Computed values

iridium (Ir) (Fm-3m, #225), O atoms randomly occupying interstitial sites, 5.8 per 100 lattice sites by DFT-PBEsol -> typical nearest-neighbor distance d(O–O) 4.00 angstrom, typical separation of O from its nearest Ir neighbour 1.96 angstrom, typical nearest-neighbor distance d(Ir–Ir) 2.59 angstrom
an adlayer of PF3 on Si-terminated Mo3Si(110), 1.35 nm² cell by RPBE//rev-vdW-DF2 (remark: not checked against measurements) -> integral adsorption energy per adsorbate at 5.2 nm⁻² (negative if bound) -0.39 eV, integral adsorption energy per adsorbate at 5.9 nm⁻² (negative if bound) -0.21 eV